Relaxed structures from a DFT study of the reaction O-V(NMe2)3* + H2O → O-V(NMe2)2(OH)* + HNMe2 (co-reactant's ligand exchange; following O-H* + V(NMe2)4 → O-V(NMe2)3* + HNMe2; the grafted V is bonded to one O of the surface) on α-cristobalite SiO2(101) with 4.9 single silanols per nm²

They can include metastable forms and reference structures, such as a clean host or a free molecule. Learned potentials proposed many of the starting structures, and made any amorphous part.

A slab (C6H33N3O64Si32V, net moment 1 μB), relaxed in r2SCAN+rVV10 with the first 40 atoms held:
139
Lattice="12.8567 0 0 -2.0524 12.6918 0 0 0 25" pbc="T T F"
H 7.08 2.814 6
H 3.353 5.987 6
H -0.375 9.16 6
H 8.755 12.333 6
H 1.73 0.184 6.474
H 10.859 3.357 6.474
H 7.132 6.53 6.474
H 3.405 9.703 6.474
O 5.86 1.102 7.332
O 2.133 4.275 7.332
O 11.262 7.448 7.332
O 7.535 10.621 7.332
Si 6.589 2.542 7.355
Si 2.862 5.715 7.355
Si -0.866 8.888 7.355
Si 8.264 12.061 7.355
Si 2.254 0.294 7.843
O 9.266 0.518 7.774
Si 11.383 3.467 7.843
O 5.539 3.691 7.774
Si 7.656 6.64 7.843
O 1.812 6.864 7.774
Si 3.929 9.813 7.843
O 10.942 10.037 7.774
O 0 2.816 7.898
O 9.129 5.989 7.898
O 5.402 9.162 7.898
O 1.675 12.335 7.898
Si 5.232 0.017 8.345
O 2.383 1.84 8.29
Si 1.505 3.19 8.345
O 11.512 5.013 8.29
Si 10.634 6.363 8.345
O 7.785 8.186 8.29
Si 6.907 9.536 8.345
O 4.058 11.358 8.29
O 7.806 2.577 8.414
O 4.078 5.75 8.414
O 0.351 8.923 8.414
O 9.48 12.096 8.414
Si 9.107 1.72 8.853
O 10.408 2.677 8.864
Si 5.376 4.891 8.855
O 6.68 5.846 8.864
Si 1.65 8.066 8.854
O 2.955 9.017 8.864
Si 10.777 11.238 8.852
O -0.775 12.191 8.865
O 5.263 0.646 9.83
O 1.526 3.843 9.817
O 10.667 7.003 9.823
O 6.915 10.166 9.83
O 10.554 10.673 10.349
O 8.933 1.156 10.357
O 5.181 4.315 10.354
O 1.448 7.502 10.355
O 0.109 2.136 11.218
O 9.181 5.342 11.213
O 1.765 11.658 11.232
Si 4.604 0.38 11.278
Si 0.861 3.571 11.253
Si 9.98 6.75 11.254
O 5.475 8.509 11.273
Si 6.258 9.929 11.282
O 3.581 1.59 11.608
O -0.181 4.755 11.601
O 8.968 7.961 11.585
O 5.248 11.139 11.626
Si 9.406 1.376 11.891
Si 5.649 4.515 11.893
Si 1.914 7.7 11.894
Si 11.064 10.854 11.876
O 10.879 0.772 12.148
O 7.127 3.916 12.135
O 3.384 7.078 12.127
O -0.325 10.223 12.054
O 9.519 2.944 12.268
O 5.756 6.079 12.275
O 2.025 9.251 12.318
O -1.673 12.414 12.286
O 5.76 0.4 12.41
Si 12.434 1.12 12.373
O 2.029 3.608 12.37
Si 8.67 4.312 12.362
O 11.129 6.748 12.395
Si 4.926 7.46 12.387
O 7.434 9.941 12.394
Si 1.205 10.652 12.386
Si 3.333 2.723 12.737
Si -0.404 5.885 12.741
Si 8.749 9.072 12.744
O 8.353 0.602 12.836
O 4.609 3.712 12.842
O 0.861 6.887 12.825
O 10.023 10.066 12.84
Si 5.055 12.267 12.781
O -0.173 1.836 13.82
O 8.888 5.028 13.816
O 1.407 11.375 13.799
O 5.093 8.117 13.867
H 0.751 1.835 14.113
O 2.924 2.01 14.147
H 9.79 4.983 14.163
O -0.73 5.166 14.168
H 8.67 7.393 14.221
H 5.997 8.272 14.17
O 8.441 8.329 14.161
O 4.945 11.593 14.25
H 3.296 1.136 14.321
H -0.417 4.261 14.281
H 4.374 10.823 14.342
H 1.24 8.127 15.076
H 10.634 11.623 15.12
H 2.944 7.71 15.211
H 5.099 0.396 15.285
H 10.927 9.151 15.288
V 1.235 10.893 15.6
C 2.106 8.178 15.74
H -0.963 12.672 15.801
N -0.558 10.616 15.944
C -1.493 11.727 15.933
C -1.239 9.348 16.118
N 2.423 9.551 16.083
H -0.528 8.526 16.185
C 4.769 0.566 16.313
H 4.493 9.22 16.291
H 4.433 1.606 16.411
H 1.886 7.575 16.634
N 1.666 12.326 16.68
C 3.652 9.666 16.838
H 10.803 11.776 16.876
H 5.652 0.44 16.955
H 11.025 9.356 17.042
H 3.888 10.711 17.038
H 3.574 9.138 17.8
C 1.246 12.483 18.057
H 2.961 0.819 18.246
H 0.427 11.801 18.281
H 2.071 12.276 18.753

A slab (C6H33N3O64Si32V, net moment 1 μB), relaxed in r2SCAN+rVV10 with the first 40 atoms held:
139
Lattice="12.8567 0 0 -2.0524 12.6918 0 0 0 25" pbc="T T F"
H 7.08 2.814 6
H 3.353 5.987 6
H -0.375 9.16 6
H 8.755 12.333 6
H 1.73 0.184 6.474
H 10.859 3.357 6.474
H 7.132 6.53 6.474
H 3.405 9.703 6.474
O 5.86 1.102 7.332
O 2.133 4.275 7.332
O 11.262 7.448 7.332
O 7.535 10.621 7.332
Si 6.589 2.542 7.355
Si 2.862 5.715 7.355
Si -0.866 8.888 7.355
Si 8.264 12.061 7.355
Si 2.254 0.294 7.843
O 9.266 0.518 7.774
Si 11.383 3.467 7.843
O 5.539 3.691 7.774
Si 7.656 6.64 7.843
O 1.812 6.864 7.774
Si 3.929 9.813 7.843
O 10.942 10.037 7.774
O 0 2.816 7.898
O 9.129 5.989 7.898
O 5.402 9.162 7.898
O 1.675 12.335 7.898
Si 5.232 0.017 8.345
O 2.383 1.84 8.29
Si 1.505 3.19 8.345
O 11.512 5.013 8.29
Si 10.634 6.363 8.345
O 7.785 8.186 8.29
Si 6.907 9.536 8.345
O 4.058 11.358 8.29
O 7.806 2.577 8.414
O 4.078 5.75 8.414
O 0.351 8.923 8.414
O 9.48 12.096 8.414
Si 10.775 11.239 8.85
Si 9.109 1.722 8.85
O 10.408 2.679 8.863
Si 5.375 4.89 8.859
O 6.68 5.845 8.865
Si 1.65 8.064 8.855
O 2.954 9.018 8.864
O -0.773 12.187 8.866
O 5.232 0.631 9.846
O 1.534 3.866 9.801
O 10.673 7.004 9.823
O 6.948 10.16 9.828
O 10.518 10.683 10.344
O 8.947 1.156 10.354
O 5.181 4.325 10.365
O 1.454 7.491 10.355
O 0.163 2.112 11.178
Si 0.885 3.565 11.237
O 9.194 5.333 11.208
O 5.489 8.484 11.236
Si 4.612 0.362 11.319
Si 9.997 6.739 11.255
Si 6.277 9.902 11.265
O 1.777 11.636 11.276
O -0.184 4.724 11.595
O 8.983 7.947 11.594
O 5.27 11.115 11.592
O 3.597 1.555 11.721
Si 9.431 1.375 11.884
Si 5.654 4.509 11.906
Si 1.916 7.674 11.898
Si 11.049 10.847 11.862
O -0.349 10.181 11.982
O 10.912 0.788 12.139
O 7.137 3.915 12.133
O 3.399 7.082 12.131
O 9.528 2.941 12.273
O 2.063 3.622 12.332
O 5.766 6.074 12.304
O 2.009 9.223 12.328
O -1.662 12.4 12.294
O 5.798 0.364 12.424
Si 12.472 1.125 12.35
Si 8.68 4.308 12.36
O 11.147 6.731 12.393
Si 4.942 7.459 12.375
O 7.43 9.911 12.401
Si 1.164 10.606 12.376
Si -0.394 5.852 12.74
O 8.385 0.583 12.819
Si 3.333 2.731 12.807
O 0.88 6.842 12.828
Si 8.755 9.056 12.751
O 10.017 10.065 12.844
Si 5.098 12.232 12.757
O 4.632 3.704 12.87
O -0.12 1.884 13.774
O 8.903 5.029 13.812
O 5.149 8.174 13.832
O 1.261 11.289 13.814
H 0.82 1.958 14.025
O 2.824 2.171 14.233
H -0.444 4.203 14.243
H 9.808 4.979 14.152
O -0.735 5.119 14.157
H 8.702 7.381 14.229
H 6.055 8.165 14.169
O 8.448 8.31 14.168
H 4.952 10.539 14.198
O 4.998 11.502 14.202
H 3.171 1.433 14.815
H 3.128 9.668 14.983
H 10.326 11.767 15.056
H 10.876 9.412 15.346
H 5.455 0 15.379
H 0.645 0.311 15.629
V 0.961 11.389 15.612
H 5.244 1.671 15.918
C -1.834 12.028 15.862
C 3.036 9.458 16.048
N -0.795 11.028 16.004
C 5.001 0.625 16.15
N 3.554 0.425 16.192
H 2.952 8.37 16.16
C -1.343 9.696 16.192
H -0.543 8.963 16.285
H 3.958 9.777 16.553
N 1.861 10.115 16.587
H 10.44 12.121 16.789
H 5.467 0.375 17.112
H 10.893 9.66 17.097
H 3.093 2.235 17.164
C 2.95 1.155 17.295
H 1.88 0.959 17.35
H 1.423 8.662 18.047
C 1.579 9.746 17.957
H 3.402 0.874 18.256
H 0.682 10.254 18.311
H 2.413 10.012 18.62

A slab (C6H33N3O64Si32V, net moment 1 μB), relaxed in r2SCAN+rVV10 with the first 40 atoms held:
139
Lattice="12.8567 0 0 -2.0524 12.6918 0 0 0 25" pbc="T T F"
H 7.08 2.814 6
H 3.353 5.987 6
H -0.375 9.16 6
H 8.755 12.333 6
H 1.73 0.184 6.474
H 10.859 3.357 6.474
H 7.132 6.53 6.474
H 3.405 9.703 6.474
O 5.86 1.102 7.332
O 2.133 4.275 7.332
O 11.262 7.448 7.332
O 7.535 10.621 7.332
Si 6.589 2.542 7.355
Si 2.862 5.715 7.355
Si -0.866 8.888 7.355
Si 8.264 12.061 7.355
Si 2.254 0.294 7.843
O 9.266 0.518 7.774
Si 11.383 3.467 7.843
O 5.539 3.691 7.774
Si 7.656 6.64 7.843
O 1.812 6.864 7.774
Si 3.929 9.813 7.843
O 10.942 10.037 7.774
O 0 2.816 7.898
O 9.129 5.989 7.898
O 5.402 9.162 7.898
O 1.675 12.335 7.898
Si 5.232 0.017 8.345
O 2.383 1.84 8.29
Si 1.505 3.19 8.345
O 11.512 5.013 8.29
Si 10.634 6.363 8.345
O 7.785 8.186 8.29
Si 6.907 9.536 8.345
O 4.058 11.358 8.29
O 7.806 2.577 8.414
O 4.078 5.75 8.414
O 0.351 8.923 8.414
O 9.48 12.096 8.414
Si 10.775 11.239 8.85
Si 9.109 1.721 8.85
O 10.408 2.679 8.863
Si 5.375 4.89 8.86
O 6.68 5.845 8.864
Si 1.65 8.064 8.855
O 2.954 9.018 8.864
O -0.773 12.187 8.866
O 5.231 0.631 9.846
O 1.533 3.867 9.8
O 10.671 7.003 9.823
O 6.95 10.161 9.828
O 10.518 10.683 10.344
O 8.947 1.155 10.353
O 5.182 4.326 10.366
O 1.454 7.49 10.355
O 0.162 2.114 11.177
Si 0.885 3.567 11.237
O 9.194 5.334 11.211
O 5.488 8.485 11.235
Si 4.612 0.363 11.32
Si 9.996 6.74 11.256
Si 6.277 9.902 11.264
O 1.776 11.639 11.279
O -0.184 4.726 11.595
O 8.983 7.948 11.596
O 5.27 11.116 11.588
O 3.598 1.558 11.722
Si 9.431 1.374 11.883
Si 5.653 4.51 11.907
Si 1.916 7.674 11.897
Si 11.05 10.848 11.862
O -0.349 10.182 11.982
O 10.913 0.788 12.139
O 7.137 3.916 12.135
O 3.399 7.082 12.132
Si 12.472 1.127 12.35
O 9.527 2.939 12.271
O 2.063 3.625 12.331
O 5.766 6.075 12.305
O 2.009 9.224 12.326
O -1.661 12.401 12.292
O 5.799 0.366 12.424
Si 8.68 4.307 12.362
O 11.147 6.732 12.393
Si 4.943 7.461 12.374
O 7.428 9.913 12.401
Si 1.164 10.606 12.377
Si -0.394 5.853 12.74
O 8.386 0.581 12.819
Si 3.332 2.733 12.809
O 0.88 6.843 12.828
Si 8.754 9.059 12.751
O 10.017 10.068 12.844
Si 5.097 12.231 12.755
O 4.631 3.706 12.871
O -0.119 1.886 13.773
O 8.905 5.024 13.815
O 5.15 8.178 13.831
O 1.262 11.285 13.817
H 0.821 1.959 14.024
O 2.821 2.173 14.233
H -0.44 4.206 14.246
H 9.811 4.976 14.152
O -0.735 5.121 14.157
H 8.71 7.391 14.238
H 6.056 8.162 14.17
O 8.447 8.317 14.17
H 4.97 10.532 14.19
O 4.993 11.496 14.197
H 3.164 1.435 14.821
H 3.133 9.678 15.013
H 10.32 11.785 15.049
H 10.848 9.43 15.356
H 3.386 12.681 15.365
H 0.638 0.324 15.638
V 0.953 11.391 15.613
H 5.244 1.662 15.906
C -1.844 12.039 15.861
N -0.806 11.038 16.001
C 4.993 0.618 16.139
C 3.026 9.466 16.076
N 3.545 0.43 16.188
H 2.939 8.377 16.186
C -1.356 9.707 16.192
H -0.558 8.97 16.269
H 3.942 9.783 16.593
N 1.846 10.125 16.603
H 10.426 12.126 16.785
H 5.463 0.363 17.098
H 10.896 9.67 17.108
H 3.104 2.238 17.174
C 2.952 1.158 17.298
H 1.88 0.972 17.357
C 1.556 9.765 17.973
H 1.424 8.679 18.074
H 3.406 0.866 18.255
H 0.643 10.257 18.31
H 2.375 10.059 18.644

A slab (C4H28N2O65Si32V, net moment 1 μB), relaxed in r2SCAN+rVV10 with the first 40 atoms held:
132
Lattice="12.8567 0 0 -2.0524 12.6918 0 0 0 25" pbc="T T F"
H 7.08 2.814 6
H 3.353 5.987 6
H -0.375 9.16 6
H 8.755 12.333 6
H 1.73 0.184 6.474
H 10.859 3.357 6.474
H 7.132 6.53 6.474
H 3.405 9.703 6.474
O 5.86 1.102 7.332
O 2.133 4.275 7.332
O 11.262 7.448 7.332
O 7.535 10.621 7.332
Si 6.589 2.542 7.355
Si 2.862 5.715 7.355
Si -0.866 8.888 7.355
Si 8.264 12.061 7.355
Si 2.254 0.294 7.843
O 9.266 0.518 7.774
Si 11.383 3.467 7.843
O 5.539 3.691 7.774
Si 7.656 6.64 7.843
O 1.812 6.864 7.774
Si 3.929 9.813 7.843
O 10.942 10.037 7.774
O 0 2.816 7.898
O 9.129 5.989 7.898
O 5.402 9.162 7.898
O 1.675 12.335 7.898
Si 5.232 0.017 8.345
O 2.383 1.84 8.29
Si 1.505 3.19 8.345
O 11.512 5.013 8.29
Si 10.634 6.363 8.345
O 7.785 8.186 8.29
Si 6.907 9.536 8.345
O 4.058 11.358 8.29
O 7.806 2.577 8.414
O 4.078 5.75 8.414
O 0.351 8.923 8.414
O 9.48 12.096 8.414
Si 9.109 1.722 8.848
Si 10.776 11.239 8.85
O 10.408 2.68 8.861
Si 5.377 4.89 8.853
O 6.678 5.847 8.864
Si 1.649 8.066 8.854
O 2.955 9.016 8.866
O -0.774 12.188 8.866
O 5.281 0.631 9.835
O 1.544 3.832 9.823
O 10.679 7.011 9.819
O 6.887 10.151 9.843
O 8.947 1.155 10.346
O 5.181 4.301 10.346
O 10.529 10.676 10.342
O 1.443 7.498 10.354
O 0.132 2.119 11.22
O 9.169 5.359 11.184
Si 9.987 6.754 11.245
O 1.775 11.651 11.244
Si 4.627 0.368 11.285
Si 0.889 3.55 11.262
Si 6.262 9.948 11.319
O 5.46 8.535 11.351
O 3.594 1.579 11.591
O -0.154 4.735 11.606
O 8.986 7.967 11.584
O 5.283 11.168 11.701
Si 9.427 1.402 11.872
Si 5.662 4.5 11.88
Si 1.908 7.687 11.893
Si 11.057 10.845 11.861
O -0.332 10.198 11.992
O 10.89 0.772 12.133
O 7.144 3.905 12.111
O 3.374 7.056 12.125
O 9.569 2.976 12.221
O 5.763 6.068 12.25
Si 8.683 4.318 12.333
O 2.021 9.239 12.318
O -1.661 12.399 12.286
O 5.755 0.392 12.437
Si 12.444 1.105 12.371
O 2.048 3.573 12.391
O 11.134 6.721 12.388
Si 4.915 7.431 12.403
O 7.456 9.938 12.409
Si 1.184 10.631 12.362
Si 3.365 2.694 12.74
Si -0.396 5.864 12.738
O 8.352 0.691 12.82
O 4.628 3.701 12.837
O 0.858 6.881 12.832
Si 8.766 9.065 12.756
O 10.04 10.059 12.846
Si 5.083 12.317 12.846
O -0.172 1.817 13.823
O 8.893 5.034 13.789
O 1.307 11.335 13.806
O 5.044 7.992 13.932
H 0.74 1.782 14.147
O 3.024 1.943 14.149
H 3.298 1.018 14.205
H 9.787 4.97 14.152
O -0.715 5.145 14.168
H 8.678 7.362 14.2
H 5.93 8.215 14.244
O 8.479 8.306 14.167
H -0.428 4.229 14.264
O 5.049 11.763 14.342
H -0.995 8.455 14.555
H 4.473 11.022 14.655
H 3.779 9.051 14.941
H -1.026 10.162 15.025
O 3.469 9.902 15.291
C -0.745 9.162 15.356
V 1.76 10.532 15.421
H 0.856 7.014 15.499
N 0.67 9.105 15.673
H 4.993 0.009 15.895
C 1.085 7.82 16.205
H -1.353 8.904 16.233
H 2.155 7.821 16.411
C 4.406 0.027 16.825
H 3.871 0.984 16.849
N 1.438 11.592 16.882
H 0.552 7.606 17.139
H 5.129 0.002 17.65
H 0.056 10.591 18.07
C 0.726 11.448 18.124
H 0.126 12.343 18.333
H 1.411 11.304 18.97

A slab (C4H28N2O65Si32V, net moment 1 μB), relaxed in r2SCAN+rVV10 with the first 40 atoms held:
132
Lattice="12.8567 0 0 -2.0524 12.6918 0 0 0 25" pbc="T T F"
H 7.08 2.814 6
H 3.353 5.987 6
H -0.375 9.16 6
H 8.755 12.333 6
H 1.73 0.184 6.474
H 10.859 3.357 6.474
H 7.132 6.53 6.474
H 3.405 9.703 6.474
O 5.86 1.102 7.332
O 2.133 4.275 7.332
O 11.262 7.448 7.332
O 7.535 10.621 7.332
Si 6.589 2.542 7.355
Si 2.862 5.715 7.355
Si -0.866 8.888 7.355
Si 8.264 12.061 7.355
Si 2.254 0.294 7.843
O 9.266 0.518 7.774
Si 11.383 3.467 7.843
O 5.539 3.691 7.774
Si 7.656 6.64 7.843
O 1.812 6.864 7.774
Si 3.929 9.813 7.843
O 10.942 10.037 7.774
O 0 2.816 7.898
O 9.129 5.989 7.898
O 5.402 9.162 7.898
O 1.675 12.335 7.898
Si 5.232 0.017 8.345
O 2.383 1.84 8.29
Si 1.505 3.19 8.345
O 11.512 5.013 8.29
Si 10.634 6.363 8.345
O 7.785 8.186 8.29
Si 6.907 9.536 8.345
O 4.058 11.358 8.29
O 7.806 2.577 8.414
O 4.078 5.75 8.414
O 0.351 8.923 8.414
O 9.48 12.096 8.414
Si 10.772 11.237 8.846
Si 9.109 1.72 8.852
O 10.408 2.679 8.863
Si 5.378 4.891 8.852
O 6.679 5.849 8.863
Si 1.651 8.065 8.854
O 2.953 9.021 8.864
O -0.775 12.184 8.868
O 5.245 0.645 9.835
O 1.537 3.827 9.824
O 10.681 7.013 9.819
O 6.912 10.178 9.827
O 5.198 4.304 10.346
O 10.492 10.654 10.325
O 8.955 1.149 10.355
O 1.474 7.486 10.354
O 9.239 5.32 11.2
Si 4.61 0.397 11.3
O 0.152 2.118 11.254
Si 0.9 3.555 11.276
Si 10.016 6.739 11.255
O 5.503 8.512 11.274
Si 6.288 9.928 11.291
O 1.774 11.672 11.27
O -0.141 4.743 11.621
O 8.985 7.927 11.604
O 3.606 1.603 11.678
O 5.276 11.122 11.683
Si 11.063 10.806 11.827
Si 9.456 1.365 11.882
Si 5.7 4.515 11.872
Si 1.953 7.684 11.889
O -0.329 10.139 11.88
O 10.922 0.744 12.139
O 7.178 3.905 12.099
O 3.427 7.079 12.137
O 5.818 6.082 12.235
O -1.633 12.358 12.242
O 9.575 2.931 12.26
Si 8.719 4.294 12.347
O 2.048 9.246 12.292
Si 1.158 10.599 12.318
O 5.79 0.399 12.409
Si 12.483 1.067 12.38
O 2.064 3.603 12.393
O 11.173 6.746 12.386
Si 4.976 7.45 12.385
O 7.479 9.939 12.385
Si -0.363 5.884 12.748
O 8.395 0.609 12.832
Si 3.384 2.756 12.803
O 4.67 3.741 12.843
O 0.908 6.881 12.835
Si 8.776 9.05 12.752
O 10.068 10.022 12.84
Si 5.089 12.285 12.795
O 8.927 5.008 13.803
O 1.123 11.246 13.784
O -0.119 1.715 13.855
O 5.171 8.08 13.872
H 0.798 1.693 14.168
H 9.827 4.96 14.153
O -0.711 5.187 14.181
H 6.083 8.219 14.161
O 8.435 8.324 14.17
O 3.031 2.143 14.254
H 8.694 7.398 14.253
O 4.952 11.712 14.307
H -0.306 4.333 14.363
H 4.348 10.974 14.505
H 3.696 1.599 14.733
H 1.653 8.757 14.983
H 5.599 0.344 15.23
H 3.26 8.15 15.385
O 4.68 0.413 15.536
H -0.793 10.238 15.54
V 1.735 11.524 15.456
C 2.448 8.797 15.731
N 2.924 10.165 15.905
C -0.821 10.764 16.496
H -1.734 11.371 16.514
H 2.056 8.395 16.675
H 4.794 9.654 16.716
N 0.35 11.606 16.653
C 3.918 10.268 16.96
H 4.25 11.3 17.075
H -0.894 10.021 17.301
H 3.324 0.275 17.948
H 3.521 9.915 17.92
C 0.382 12.338 17.9
H 1.552 0.293 17.987
H 0.382 11.659 18.763

A slab (C4H28N2O65Si32V, net moment 1 μB), relaxed in r2SCAN+rVV10 with the first 40 atoms held:
132
Lattice="12.8567 0 0 -2.0524 12.6918 0 0 0 25" pbc="T T F"
H 7.08 2.814 6
H 3.353 5.987 6
H -0.375 9.16 6
H 8.755 12.333 6
H 1.73 0.184 6.474
H 10.859 3.357 6.474
H 7.132 6.53 6.474
H 3.405 9.703 6.474
O 5.86 1.102 7.332
O 2.133 4.275 7.332
O 11.262 7.448 7.332
O 7.535 10.621 7.332
Si 6.589 2.542 7.355
Si 2.862 5.715 7.355
Si -0.866 8.888 7.355
Si 8.264 12.061 7.355
Si 2.254 0.294 7.843
O 9.266 0.518 7.774
Si 11.383 3.467 7.843
O 5.539 3.691 7.774
Si 7.656 6.64 7.843
O 1.812 6.864 7.774
Si 3.929 9.813 7.843
O 10.942 10.037 7.774
O 0 2.816 7.898
O 9.129 5.989 7.898
O 5.402 9.162 7.898
O 1.675 12.335 7.898
Si 5.232 0.017 8.345
O 2.383 1.84 8.29
Si 1.505 3.19 8.345
O 11.512 5.013 8.29
Si 10.634 6.363 8.345
O 7.785 8.186 8.29
Si 6.907 9.536 8.345
O 4.058 11.358 8.29
O 7.806 2.577 8.414
O 4.078 5.75 8.414
O 0.351 8.923 8.414
O 9.48 12.096 8.414
Si 10.772 11.236 8.846
Si 9.109 1.72 8.852
O 10.408 2.679 8.863
Si 5.378 4.891 8.852
O 6.679 5.848 8.863
Si 1.651 8.065 8.854
O 2.953 9.021 8.864
O -0.775 12.184 8.868
O 5.244 0.645 9.835
O 1.536 3.828 9.824
O 10.682 7.012 9.819
O 6.913 10.178 9.828
O 5.197 4.305 10.347
O 10.491 10.654 10.324
O 8.956 1.15 10.356
O 1.473 7.485 10.353
O 9.24 5.318 11.198
Si 4.612 0.397 11.301
O 0.156 2.116 11.255
Si 0.901 3.554 11.276
Si 10.017 6.737 11.255
O 5.504 8.51 11.274
Si 6.288 9.926 11.291
O 1.777 11.671 11.273
O -0.142 4.74 11.623
O 8.984 7.925 11.603
O 3.607 1.602 11.68
O 5.277 11.121 11.682
Si 11.064 10.804 11.827
Si 9.458 1.364 11.883
Si 5.7 4.514 11.873
Si 1.953 7.683 11.888
O -0.327 10.138 11.877
O 10.925 0.745 12.139
O 7.177 3.904 12.098
O 3.427 7.076 12.133
O 5.818 6.081 12.238
O -1.632 12.356 12.243
O 9.574 2.93 12.263
Si 8.718 4.294 12.346
O 2.049 9.243 12.292
Si 1.16 10.596 12.319
O 5.794 0.401 12.408
Si 12.486 1.066 12.381
O 2.066 3.604 12.391
O 11.173 6.743 12.387
Si 4.975 7.449 12.384
O 7.479 9.936 12.386
Si -0.364 5.882 12.749
O 8.398 0.605 12.833
Si 3.384 2.755 12.804
O 4.671 3.739 12.845
O 0.908 6.88 12.834
Si 8.776 9.048 12.751
O 10.069 10.019 12.839
Si 5.091 12.284 12.794
O 8.924 5.011 13.801
O 1.122 11.241 13.785
O -0.115 1.713 13.855
O 5.166 8.081 13.871
H 0.803 1.698 14.165
H 9.823 4.961 14.155
O -0.71 5.189 14.184
H 8.69 7.391 14.246
H 6.077 8.219 14.163
O 8.439 8.319 14.169
O 3.025 2.144 14.254
O 4.952 11.707 14.305
H -0.303 4.336 14.367
H 4.352 10.964 14.494
H 3.683 1.593 14.738
H 1.626 8.747 15.001
H 5.58 0.36 15.241
H 3.236 8.132 15.382
O 4.66 0.417 15.545
H -0.864 10.332 15.484
V 1.734 11.513 15.459
C 2.432 8.785 15.738
N 2.918 10.15 15.899
C -0.86 10.807 16.467
H -1.741 11.459 16.524
H 2.051 8.386 16.687
H 4.795 9.633 16.691
N 0.352 11.58 16.659
C 3.926 10.253 16.941
H 4.266 11.284 17.047
H -0.967 10.027 17.232
H 3.539 9.907 17.909
C 0.43 12.239 17.944
H 3.414 0.107 18.028
H 1.65 0.253 18.064
H 0.377 11.517 18.769

A slab (C4H28N2O65Si32V, net moment 1 μB), relaxed in r2SCAN+rVV10 with the first 40 atoms held:
132
Lattice="12.8567 0 0 -2.0524 12.6918 0 0 0 25" pbc="T T F"
H 7.08 2.814 6
H 3.353 5.987 6
H -0.375 9.16 6
H 8.755 12.333 6
H 1.73 0.184 6.474
H 10.859 3.357 6.474
H 7.132 6.53 6.474
H 3.405 9.703 6.474
O 5.86 1.102 7.332
O 2.133 4.275 7.332
O 11.262 7.448 7.332
O 7.535 10.621 7.332
Si 6.589 2.542 7.355
Si 2.862 5.715 7.355
Si -0.866 8.888 7.355
Si 8.264 12.061 7.355
Si 2.254 0.294 7.843
O 9.266 0.518 7.774
Si 11.383 3.467 7.843
O 5.539 3.691 7.774
Si 7.656 6.64 7.843
O 1.812 6.864 7.774
Si 3.929 9.813 7.843
O 10.942 10.037 7.774
O 0 2.816 7.898
O 9.129 5.989 7.898
O 5.402 9.162 7.898
O 1.675 12.335 7.898
Si 5.232 0.017 8.345
O 2.383 1.84 8.29
Si 1.505 3.19 8.345
O 11.512 5.013 8.29
Si 10.634 6.363 8.345
O 7.785 8.186 8.29
Si 6.907 9.536 8.345
O 4.058 11.358 8.29
O 7.806 2.577 8.414
O 4.078 5.75 8.414
O 0.351 8.923 8.414
O 9.48 12.096 8.414
Si 5.38 4.894 8.849
Si 10.775 11.239 8.846
Si 9.104 1.72 8.85
O 10.409 2.672 8.865
O 6.682 5.85 8.863
Si 1.649 8.065 8.854
O 2.954 9.018 8.864
O -0.774 12.188 8.867
O 5.231 0.632 9.845
O 1.538 3.796 9.84
O 10.686 7.006 9.821
O 6.951 10.17 9.825
O 8.895 1.155 10.347
O 5.204 4.327 10.348
O 10.528 10.66 10.333
O 1.449 7.5 10.356
O 9.289 5.267 11.195
O 5.484 8.49 11.209
Si 4.615 0.372 11.319
O 0.127 2.101 11.282
Si 0.909 3.52 11.297
Si 10.029 6.705 11.255
Si 6.281 9.899 11.26
O 1.761 11.653 11.277
O -0.124 4.72 11.637
O 8.968 7.869 11.603
O 5.272 11.104 11.603
O 3.617 1.577 11.723
Si 9.42 1.323 11.869
Si 5.71 4.537 11.871
Si 1.94 7.682 11.889
Si 11.055 10.797 11.851
O 10.888 0.677 12.026
O -0.334 10.147 11.98
O 7.186 3.922 12.089
O 3.416 7.062 12.09
O 9.558 2.879 12.292
Si 8.734 4.264 12.348
O 5.824 6.103 12.261
Si 4.954 7.459 12.347
O 2.046 9.234 12.32
O -1.665 12.341 12.315
O 5.8 0.351 12.421
Si 12.42 1.044 12.378
O 2.067 3.549 12.422
O 11.183 6.729 12.39
O 7.44 9.87 12.39
Si 1.175 10.6 12.363
Si 8.753 9.001 12.74
O 8.386 0.55 12.835
Si 3.422 2.751 12.833
O 4.677 3.767 12.83
Si -0.354 5.865 12.755
O 0.91 6.87 12.843
O 10.029 9.993 12.815
Si 5.089 12.213 12.775
O 8.941 4.999 13.796
O 5.109 8.166 13.811
O 1.267 11.285 13.812
O -0.263 1.702 13.852
H 9.839 4.95 14.151
O -0.696 5.169 14.192
H 8.657 7.329 14.211
H 6.009 8.225 14.157
O 8.464 8.274 14.171
H 4.683 10.572 14.215
O 4.991 11.484 14.219
O 3.33 2.201 14.343
H -0.323 4.292 14.338
H 0.317 1.204 14.466
H 2.563 1.713 14.688
H 10.814 9.266 15.198
H 4.869 0.551 15.371
O 1.523 0.467 15.525
V 0.611 11.652 15.459
H 0.106 8.194 15.575
H 10.616 10.981 15.582
C 11.079 10.051 15.913
N -0.338 10.203 16.02
C 0.334 8.954 16.332
C 5.004 0.164 16.383
H 1.18 0.712 16.391
H 1.415 9.094 16.358
H 3.937 12.382 16.429
N 1.904 11.903 16.716
H 10.654 9.776 16.887
H 4.982 1.015 17.075
H 0.008 8.566 17.306
C 2.026 11.363 18.051
H 2.972 10.819 18.164
H 1.202 10.687 18.271
H 2.022 12.17 18.795
